Computed values

Cu₂O₃Si (space group Cmc2₁), (100) in-plane biaxial strain of +0.8%
functional: PET-MAD-S 1.6+D3(BJ) (machine-learned potential)
energy relative to the unstrained cell: 0.759 meV/atom
mean in-plane stress, positive in tension: 1.807 GPa

NaCl-type strontium monoselenide, (001) in-plane biaxial strain of -3.6%
functional: r²SCAN
energy relative to the unstrained cell: 33.79 meV/atom
mean in-plane stress, positive in tension: -5.261 GPa

Ag₂GeHgTe₄ (space group I4̄), (001) in-plane biaxial strain of +1.5%
functional: SG4
energy relative to the unstrained cell: 1.482 meV/atom
mean in-plane stress, positive in tension: 0.536 GPa

CdSeTe₂Zn₂ (space group P2), uniaxial [010] strain of +2.4%, laterally clamped
functional: PBEsol
energy relative to the unstrained cell: 4.072 meV/atom
uniaxial stress, positive in tension: 2.143 GPa

Na2Bi2O2SSe (space group P4mm), -1.5% uniaxial strain along [001]
functional: OFR2
energy relative to the unstrained cell: 1.259 meV/atom
uniaxial stress, positive in tension: -1.093 GPa

InGaN2 (space group R-3m), -0.8% biaxial strain in the (10-10) plane
functional: PBEsol
energy relative to the unstrained cell: 1.737 meV/atom
mean in-plane stress, positive in tension: -2.823 GPa

CaPtPb2O6 (space group Cmmm), +3% uniaxial strain along [100]
functional: r²SCAN
energy relative to the unstrained cell: 6.869 meV/atom
uniaxial stress, positive in tension: 5.182 GPa

Bi₂GeSnTe₅ (space group R3m), +0.8% axial strain in the [11̄00] direction
functional: r2SCAN+rVV10
energy relative to the unstrained cell: 0.336 meV/atom
uniaxial stress, positive in tension: 0.410 GPa